Computed values

We ran HSE06-D3(BJ)//r²SCAN+rVV10 on the reaction Ru(tmm)(CO)3 → Ru(tmm)(CO)2* + CO (Ru(tmm)(CO)3 = tricarbonyl(trimethylenemethane)ruthenium) on Si(100)-(2×1), with one Cl on each dimer atom (1.18 nm² cell) (remark: r2SCAN+rVV10 missed its lab check on barriers) and found that its E_TS − E_IS, with the adsorbed state as initial state (IS) is 1.96 eV and its E_TS relative to the separated reactants is 1.57 eV.